Simulation summary

| formula | system | functional | remark | core-level Ga 2p3/2 binding energy (from the vacuum level of the adsorbate-free surface, calibrated to one measured line) [eV] |
|---|---|---|---|---|
| pristine GaN(10-10) | surface Ga atom (bonded to 3 N, and to O of the adsorbate; level with the adsorbate-free surface's top heavy atom) beside intact adsorbed O3, areal coverage of 1.01 per square nanometer | HSE06 ΔSCF on r2SCAN+rVV10 geometries | its lab check passed, but had no case like this; its calibration, in a metal, may not carry over; at best metastable, as a reacted form is lower | 1122.02 |